Computed values

crystal; symmetry; case; functional; remark; result
a-In-Zn-O (cation ratio In:Zn = 1:5); -; "Zn atom (bonded to 4 O; 3.69 Å from the defect) at an O vacancy holding two H (charge +2; as one H on metal and a hydroxyl; the missing O was bonded to 3 In; nearest metals In at 2.1 Å, In at 2.2 Å, In at 2.9 Å, Zn at 3.5 Å and In at 3.6 Å)"; r²SCAN; "such values missed their lab check; a learned potential made the glass"; "quadrupole coupling C_Q of ⁶⁷Zn -17.8 MHz; field-gradient asymmetry η 0.52"
SiOCH, modeled as methylated amorphous SiO₂ with 2.8 Si-CH₃ and 1.4 OH per nm²; -; "reaction O-H* + Ru(acac)3 → O-Ru(acac)2* + Hacac (Ru(acac)3 = tris(acetylacetonato)ruthenium) at a full inhibitor layer of (dimethylamino)trimethylsilane (bound by SiMe3(NMe2) + H* → SiC3H9* + C2H7N; 0.7 per nm²), lateral cell area 1.45 nm², under 10 Pa of gas"; transition-state theory on rev-vdW-DF2//r2SCAN+rVV10; "not checked against measurements; an unconfirmed saddle; crowded by its periodic images; one patch of a glass that a learned potential made; the slab may have a lower form; with estimated vibrations"; "Arrhenius activation energy of the reaction from the adsorbed state (250 °C) 1.76 eV; log10 of the rate constant of the reaction from the adsorbed state in s⁻¹ (250 °C) -6.6"
loss of CH₃ from Al(CH₃CH(CH₂)CH₃)(CH₃)* to give Al(CH₃CH(CH₂)CH₃)* and CH₃* on the Al-terminated (110) surface of Al₃Ti; -; -; optB88-vdW//rev-vdW-DF2; "the same calculation in rev-vdW-DF2 missed its lab check; no saddle, as the path falls straight to the products"; energy of the proposed path's top above the adsorbed reactant 0.07 eV
RuAl; Pm3̄m, No. 221; substitutional tin on the ruthenium site; LAK + defect scattering theory; not checked against measurements; residual resistivity in the dilute limit 7.10 μΩ cm per at.%
AlMe3 adsorbed on bare amorphous InGaZnO4; -; non-dissociative adsorption, θ = 0.86 nm⁻²; RPBE-D3//r2SCAN+rVV10; "not checked against measurements; one small patch, and a learned potential made the glass; counts from the monomer, though the vapour can be largely dimers; at best metastable, as a reacted form is lower in r2SCAN+rVV10"; adsorption energy (negative if bound) -1.92 eV
zincblende GaAs; -; native gallium interstitial, charge +1, atom: Ga with 4 As at 2.41 to 2.55 Å and 1 Ga at 2.64 Å, bonded to the defect's own Ga; r2SCAN ΔSCF; "such values missed their lab check, which had only other elements; one k-point can split like atoms by about 0.3 eV"; "core-level Ga 2p binding-energy shift (relative to the perfect crystal) 0.35 eV; initial-state part of the Ga 2p shift (relative to the perfect crystal) 0.42 eV; final-state (screening) part of the Ga 2p shift (relative to the perfect crystal) -0.07 eV"
gaseous Hf(NH2)3; -; name: triamidohafnium; r2SCAN-D4//ωB97X-D3(BJ); not checked against measurements; "vertical ionization energy 6.02 eV; adiabatic ionization energy 5.83 eV; vertical electron affinity 0.00 eV; adiabatic electron affinity 0.08 eV; anion vertical detachment energy 0.29 eV"
6.25 cat.% Si-doped tetragonal ZrO₂ (P42/nmc), dopants filling adjacent cation planes in turn normal to the polar-phase c axis; -; Zr₃₀Si₂O₆₄ supercell, cell shape and volume relaxed to zero stress; HSE; "the same calculation in r2SCAN+rVV10 missed its lab check; the tetragonal cell is distorted, and is tetragonal only on average"; "mean static permittivity (at fixed strain) 51.4; lowest principal static permittivity (at fixed strain) 20.8; middle principal static permittivity (at fixed strain) 41.5; highest principal static permittivity (at fixed strain) 91.8"
gaseous Sn(OH); -; -; PBE0-D3(BJ); -; "dipole moment 1.52 D; HOMO energy -4.66 eV; calculated HOMO-LUMO gap 2.07 eV; zero-point energy 31.2 kJ/mol; standard entropy at 298 K 260 J/(mol K); harmonic wavenumber of the strongest infrared band 593 cm-1"
diamond (C); -; complex of an interstitial hydrogen atom and an aluminum substitutional, Cs-symmetric defect, net charge 0; HSE06 at r2SCAN's lattice; -; bond length H-C (at the defect) 1.097 Å
formation of Ti(OH)₃(ONH₂) and Ti(OH)₄ from NH₂OH and Ti(OH)₃(OTi(OH)₃) in an aqueous medium; -; pure water as a continuum only, non-dissociated solutes at 1 mol/L; PBE0-D3(BJ)/SMD//B3LYP-D4; checked against only a few measurements; Gibbs energy of reaction at 25 °C -14.2 kJ/mol
beta′-AuZn; -; DFT-r2SCAN optimised crystal structure; HSE06 + Boltzmann transport with a constant relaxation time; "the same calculation in r2SCAN missed its lab check on Hall coefficients for a constant mean free path; the lattice has imaginary phonons at 295 K in one or more functionals"; ordinary weak-field Hall coefficient at 295 K (negative if electron-like) 0.147 ×10⁻¹⁰ m³/C